First-principles data

| Crystal | Symmetry | Case | Method | Result |
|---|---|---|---|---|
| Ti2Ag | I4/mmm | -1% uniaxial strain along [001] | DFT (PBEsol) | density of states N(E) averaged over approximately E_F ± 0.2 eV 0.685 states/eV per atom; average Fermi velocity 3.316 10⁵ m/s; E_strained − E_unstrained -0.016 meV atom⁻¹; σ (uniaxial, tension positive) -0.402 GPa |
| Pt₂Mo₂Ti₃Hf | I4mm | biaxial ε_∥ = +2.4%, (110) plane | vdW-DF2 | density of states N(E) averaged over approximately E_F ± 0.2 eV 0.680 states/eV per atom; E_strained − E_unstrained 13.17 meV atom⁻¹; average in-plane stress (σ_xx + σ_yy)/2 (tensile > 0) 5.200 GPa |
| Cu₅Ag | P6̄2m | fixed AgZn₅ cell | DFT (PBEsol) | density of states N(E) averaged over approximately E_F ± 0.2 eV 0.334 states/eV per atom |
| Ni₃YSi₂ | Cmmm | - | DFT-LDA | density of states N(E) averaged over approximately E_F ± 0.2 eV 0.599 states/eV per atom |
| V₂Nb₂CN₃ | P2/m | - | r2SCAN meta-GGA | density of states N(E) averaged over approximately E_F ± 0.2 eV 0.436 states/eV per atom |
| PtRu₄Ti₃ | Pmmm | - | r2SCAN meta-GGA | density of states N(E) averaged over approximately E_F ± 0.2 eV 0.595 states/eV per atom |
| Co₂LaSiGe | I4mm | - | r2SCAN meta-GGA | density of states N(E) averaged over approximately E_F ± 0.2 eV 0.640 states/eV per atom |
| Al₄La | I4/mmm | fixed SrAl₄ cell | WC | density of states N(E) averaged over approximately E_F ± 0.2 eV 0.543 states/eV per atom |